Relaxed structures from a DFT study of the gas-phase oxidative addition IrCl(CO)2 + CH3CH2I → Ir(C2H5)ClI(CO)2

They can include metastable forms and fragments. Learned potentials proposed many of the starting structures.

A free molecule (4 C, 1 Cl, 5 H, 1 I, 1 Ir and 2 O atoms, singlet), relaxed in ωB97X-D3(BJ):
14
pbc="F F F"
Ir 1.273 0.564 0.168
C -0.131 -0.973 0.213
H -0.12 -1.304 1.259
H 0.349 -1.744 -0.406
C -1.534 -0.652 -0.259
H -2.015 0.131 0.347
H -2.156 -1.559 -0.169
H -1.566 -0.341 -1.315
C 0.709 1.033 -1.593
O 0.425 1.33 -2.65
C 0.081 1.685 1.11
O -0.619 2.375 1.679
Cl 2.944 -0.66 -0.876
I 2.361 0.114 2.494

The reactants' complex (4 C, 1 Cl, 5 H, 1 I, 1 Ir and 2 O atoms, singlet), relaxed in ωB97X-D3(BJ):
14
pbc="F F F"
Ir 0.972 1.422 -0.586
C 0.833 3.025 0.329
O 0.735 4.015 0.9
C 1.352 2.304 -2.178
O 1.591 2.831 -3.16
Cl 1.093 -0.607 -1.737
C -1.568 -1.704 0.448
H -1.887 -2.717 0.153
H -2.312 -1.298 1.15
H -1.543 -1.079 -0.456
C -0.192 -1.792 1.074
H 0.573 -2.145 0.373
H -0.164 -2.38 2.001
I 0.517 0.123 1.69
